Calculated properties

a mean-field microkinetic model on optB88-vdW//rev-vdW-DF2 (worse than guessing on published processes) predicts that thermal ALD of Ru on Ru(10-11) from Ru(acac)3, then O3 (doses: 10 Pa for 2 s then 100 Pa for 10 s, with 5 s purges, acac: acetylacetonate) (remark: this model missed its lab check; the precursor already loosens a ligand as it lands; the model has no sink for the precursor's carbon, so any that stays limits growth; saturation is unsure, as dense layers rebuild the surface; no growth of Ru, with solid RuO2 favoured; that may be false, as this functional puts deposition too far uphill) has a net per-cycle Ru growth at 100 °C of 0.00 atoms/nm².